optB86b-vdW run on cubic Ru2TiSi (No. 225) finished: formation energy = -0.87 eV per atom
rev-vdW-DF2 run on chalcopyrite magnesium silicon phosphide finished: formation energy = -0.45 eV per atom
revPBE run on cubic perovskite rubidium calcium fluoride finished: formation energy = -3.35 eV per atom
r²SCAN run on cobalt triantimonide skutterudite finished: formation energy = -0.14 eV per atom; vs experiment: formation enthalpy -15 kcal/mol (298 K)